Relaxed structures from a DFT study of the reaction C9H22NO3Si* → C9H21NO3Si + H* at a full inhibitor layer of (3-aminopropyl)triethoxysilane (bound by APTES → SiC9H22NO3* + ½ H2; 1.3 per nm²) on bare Ru(0001)

They can include metastable forms and reference structures, such as a clean host or a free molecule. Learned potentials proposed many of the starting structures, and made any amorphous part.

A slab (C18H44N2O6Ru100Si2), relaxed in r2SCAN+rVV10 with the first 50 atoms held:
172
Lattice="13.485 0 0 -6.7425 11.6784 0 0 0 30" pbc="T T F"
Ru 0 1.557 6
Ru 2.697 1.557 6
Ru 5.394 1.557 6
Ru 8.091 1.557 6
Ru 10.788 1.557 6
Ru -1.349 3.893 6
Ru 1.348 3.893 6
Ru 4.045 3.893 6
Ru 6.742 3.893 6
Ru 9.439 3.893 6
Ru -2.697 6.229 6
Ru 0 6.229 6
Ru 2.697 6.229 6
Ru 5.394 6.229 6
Ru 8.091 6.229 6
Ru -4.046 8.564 6
Ru -1.349 8.564 6
Ru 1.348 8.564 6
Ru 4.045 8.564 6
Ru 6.742 8.564 6
Ru -5.394 10.9 6
Ru -2.697 10.9 6
Ru 0 10.9 6
Ru 2.697 10.9 6
Ru 5.394 10.9 6
Ru 1.348 0.779 8.126
Ru 4.045 0.779 8.126
Ru 6.742 0.779 8.126
Ru 9.439 0.779 8.126
Ru 12.136 0.779 8.126
Ru 0 3.114 8.126
Ru 2.697 3.114 8.126
Ru 5.394 3.114 8.126
Ru 8.091 3.114 8.126
Ru 10.788 3.114 8.126
Ru -1.349 5.45 8.126
Ru 1.348 5.45 8.126
Ru 4.045 5.45 8.126
Ru 6.742 5.45 8.126
Ru 9.439 5.45 8.126
Ru -2.697 7.786 8.126
Ru 0 7.786 8.126
Ru 2.697 7.786 8.126
Ru 5.394 7.786 8.126
Ru 8.091 7.786 8.126
Ru -4.046 10.121 8.126
Ru -1.349 10.121 8.126
Ru 1.348 10.121 8.126
Ru 4.045 10.121 8.126
Ru 6.742 10.121 8.126
Ru -0.003 1.55 10.245
Ru 2.699 1.558 10.236
Ru 0.003 6.23 10.236
Ru -4.05 8.561 10.247
Ru 6.74 8.564 10.241
Ru -5.395 10.897 10.248
Ru -2.698 10.903 10.224
Ru 0.002 10.899 10.248
Ru 5.391 10.901 10.249
Ru 5.398 1.56 10.265
Ru 8.087 1.564 10.251
Ru 10.791 1.56 10.261
Ru -1.333 3.9 10.261
Ru 1.348 3.893 10.268
Ru 4.044 3.894 10.256
Ru 6.74 3.892 10.27
Ru 9.428 3.89 10.25
Ru -2.688 6.23 10.259
Ru 2.699 6.222 10.264
Ru 5.389 6.224 10.26
Ru 8.084 6.229 10.256
Ru -1.346 8.559 10.25
Ru 1.348 8.564 10.252
Ru 4.045 8.564 10.254
Ru 2.7 10.903 10.255
Ru 1.375 0.743 12.286
Ru 6.756 0.728 12.334
Ru 12.134 0.737 12.294
Ru 4.008 0.755 12.286
Ru 9.459 0.756 12.303
Ru 0.037 3.05 12.335
Ru 2.718 3.094 12.279
Ru 5.353 3.11 12.343
Ru 10.816 3.125 12.288
Ru -1.38 5.431 12.342
Ru 1.353 5.47 12.347
Ru 4.025 5.469 12.29
Ru 9.423 5.476 12.268
Ru -2.7 7.812 12.347
Ru 0.008 7.815 12.288
Ru 2.711 7.802 12.297
Ru 5.379 7.802 12.297
Ru 8.063 7.819 12.282
Ru -4.058 10.143 12.289
Ru -1.347 10.114 12.266
Ru 1.362 10.077 12.294
Ru 4.043 10.11 12.311
Ru 6.744 10.117 12.301
Ru 8.118 3.105 12.353
Ru 6.738 5.487 12.356
H 9.541 1.205 14.362
H 11.181 3.781 14.36
C -1.874 4.823 14.362
N 6.645 0.544 14.508
C 8.319 3.012 14.521
N -2.778 8.105 14.527
O 0.179 2.967 14.566
H -2.303 9.001 14.632
H -0.572 11.329 14.622
H 12.31 0.604 14.731
H 5.964 1.27 14.717
O 5.393 3.113 14.681
H 9.1 3.758 14.704
O 6.812 5.413 14.683
O 1.034 5.505 14.651
H 9.707 5.861 14.676
H -3.76 8.278 14.732
H 1.234 1.242 14.835
H 3.364 3.351 14.78
H 2.991 5.98 14.939
H 5.444 6.933 14.861
H 7.659 7.962 14.932
C 8.81 1.675 15.074
Si -0.215 4.499 15.064
Si 6.829 3.818 15.154
C -2.803 5.722 15.181
H 1.594 8.034 15.225
H -1.141 7.114 15.318
C 7.777 0.627 15.45
C 0.481 1.824 15.387
H 3.823 1.042 15.515
C 4.187 3.163 15.485
C 2.077 5.968 15.543
C 6.228 6.472 15.476
C -2.227 7.108 15.456
H 1.516 11.324 15.474
C 12.742 0.991 15.665
C 7.281 7.485 15.846
H 9.437 1.834 15.967
H 10.437 5.249 16.143
C 1.756 7.347 16.062
H 11.971 1.56 16.189
C 3.998 1.86 16.222
H 4.258 4.006 16.175
H 13.017 0.124 16.272
H 0.938 2.191 16.311
H 2.188 5.249 16.358
H 5.766 6.032 16.365
H 8.106 7.02 16.393
H 7.379 0.84 16.451
H -2.436 7.415 16.489
H 6.841 8.271 16.465
O -0.132 4.546 16.714
H 0.865 7.327 16.694
H 2.595 7.722 16.654
H 4.869 1.639 16.843
O 6.656 3.794 16.801
H 3.127 1.931 16.878
H -1.964 3.619 17.049
H 8.672 4.171 17.139
C -1.071 3.95 17.598
C 7.716 4.15 17.681
H -0.615 3.055 18.038
H 7.533 5.163 18.06
H -1.941 5.809 18.251
H 8.016 2.161 18.452
C -1.454 4.933 18.681
C 7.786 3.161 18.824
H -0.566 5.266 19.221
H 6.831 3.122 19.35
H -2.14 4.468 19.393
H 8.562 3.453 19.535

A slab (C9H23NO3Ru100Si), relaxed in r2SCAN+rVV10 with the first 50 atoms held:
137
Lattice="13.485 0 0 -6.7425 11.6784 0 0 0 30" pbc="T T F"
Ru 0 1.557 6
Ru 2.697 1.557 6
Ru 5.394 1.557 6
Ru 8.091 1.557 6
Ru 10.788 1.557 6
Ru -1.349 3.893 6
Ru 1.348 3.893 6
Ru 4.045 3.893 6
Ru 6.742 3.893 6
Ru 9.439 3.893 6
Ru -2.697 6.229 6
Ru 0 6.229 6
Ru 2.697 6.229 6
Ru 5.394 6.229 6
Ru 8.091 6.229 6
Ru -4.046 8.564 6
Ru -1.349 8.564 6
Ru 1.348 8.564 6
Ru 4.045 8.564 6
Ru 6.742 8.564 6
Ru -5.394 10.9 6
Ru -2.697 10.9 6
Ru 0 10.9 6
Ru 2.697 10.9 6
Ru 5.394 10.9 6
Ru 1.348 0.779 8.126
Ru 4.045 0.779 8.126
Ru 6.742 0.779 8.126
Ru 9.439 0.779 8.126
Ru 12.136 0.779 8.126
Ru 0 3.114 8.126
Ru 2.697 3.114 8.126
Ru 5.394 3.114 8.126
Ru 8.091 3.114 8.126
Ru 10.788 3.114 8.126
Ru -1.349 5.45 8.126
Ru 1.348 5.45 8.126
Ru 4.045 5.45 8.126
Ru 6.742 5.45 8.126
Ru 9.439 5.45 8.126
Ru -2.697 7.786 8.126
Ru 0 7.786 8.126
Ru 2.697 7.786 8.126
Ru 5.394 7.786 8.126
Ru 8.091 7.786 8.126
Ru -4.046 10.121 8.126
Ru -1.349 10.121 8.126
Ru 1.348 10.121 8.126
Ru 4.045 10.121 8.126
Ru 6.742 10.121 8.126
Ru 0 1.549 10.24
Ru 2.7 1.559 10.243
Ru 8.087 1.56 10.245
Ru 0.002 6.231 10.238
Ru 8.085 6.227 10.25
Ru -4.045 8.562 10.247
Ru 4.041 8.558 10.246
Ru 6.74 8.561 10.248
Ru -2.697 10.898 10.236
Ru 5.397 1.556 10.252
Ru 10.783 1.559 10.272
Ru -1.338 3.899 10.256
Ru 1.349 3.894 10.268
Ru 4.046 3.892 10.251
Ru 6.744 3.889 10.254
Ru 9.433 3.891 10.255
Ru -2.689 6.231 10.254
Ru 2.697 6.228 10.263
Ru 5.388 6.224 10.255
Ru -1.345 8.561 10.255
Ru 1.347 8.563 10.252
Ru -5.391 10.896 10.251
Ru -0.001 10.905 10.251
Ru 2.697 10.904 10.256
Ru 5.389 10.901 10.257
Ru 1.375 0.737 12.282
Ru 12.137 0.748 12.314
Ru 4.047 0.773 12.306
Ru 6.74 0.775 12.308
Ru 9.411 0.781 12.333
Ru 0.039 3.045 12.327
Ru 2.746 3.098 12.284
Ru 5.4 3.113 12.308
Ru 8.083 3.112 12.306
Ru 10.792 3.129 12.317
Ru -1.391 5.424 12.335
Ru 4.059 5.447 12.303
Ru 6.734 5.445 12.312
Ru 1.346 5.464 12.349
Ru 9.389 5.457 12.284
Ru -2.701 7.807 12.35
Ru 0.007 7.813 12.291
Ru 2.696 7.807 12.297
Ru 5.399 7.784 12.303
Ru 8.049 7.794 12.287
Ru -4.061 10.14 12.287
Ru -1.328 10.146 12.287
Ru 1.335 10.112 12.306
Ru 4.041 10.096 12.327
Ru 6.756 10.106 12.299
H 4.028 11.667 13.386
H 11.183 3.718 14.339
C -1.879 4.769 14.327
N -2.842 8.031 14.53
O 0.144 2.915 14.559
O 1.054 5.449 14.599
H 1.642 1.516 14.695
H 9.673 5.728 14.694
H -3.841 8.144 14.702
H -2.421 8.942 14.701
H 12.943 0.337 14.945
H 3.061 5.754 14.859
Si -0.211 4.465 15.042
C -2.819 5.632 15.173
H 1.844 7.923 15.174
C 0.851 1.924 15.343
H -1.197 7.068 15.355
C 2.16 5.82 15.477
C -2.285 7.031 15.462
C -0.091 0.843 15.805
C 1.952 7.215 16.002
H 10.458 5.133 16.128
H 1.338 2.435 16.179
H 2.226 5.085 16.281
H 0.465 0.096 16.376
H 12.595 1.242 16.431
H -2.528 7.327 16.488
H 1.061 7.264 16.632
H 2.817 7.517 16.596
O -0.127 4.56 16.677
H -1.848 3.449 17.054
C -0.981 3.865 17.584
H -0.421 3.022 18.003
H -2.001 5.631 18.278
C -1.423 4.8 18.685
H -0.555 5.208 19.205
H -2.045 4.269 19.408

A molecule (C9H21NO3Si), relaxed in r2SCAN+rVV10:
35
C9H21NO3Si
N -2.595 -2.435 -1.496
C -1.252 -2.498 -0.911
C -0.252 -2.123 -1.96
C 0.448 -0.984 -1.969
Si 0.277 0.363 -0.724
O 1.227 1.559 -1.309
C 1.192 2.911 -0.864
C 1.971 3.108 0.421
O -1.284 0.821 -0.591
C -1.876 1.408 0.569
C -2.593 0.365 1.396
O 0.713 -0.038 0.807
C 2.024 -0.505 1.127
C 1.998 -1.989 1.418
H -2.814 -1.466 -1.698
H -3.283 -2.763 -0.83
H -1.122 -1.864 -0.024
H -1.075 -3.532 -0.599
H -0.159 -2.835 -2.778
H 1.122 -0.811 -2.805
H 1.624 3.514 -1.666
H 0.151 3.233 -0.739
H 1.527 2.54 1.24
H 1.979 4.164 0.699
H 3.003 2.778 0.294
H -2.576 2.17 0.215
H -1.113 1.909 1.176
H -1.882 -0.364 1.786
H -3.335 -0.157 0.789
H -3.106 0.834 2.239
H 2.72 -0.283 0.308
H 2.367 0.056 2.002
H 1.685 -2.546 0.534
H 1.3 -2.203 2.228
H 2.99 -2.338 1.714
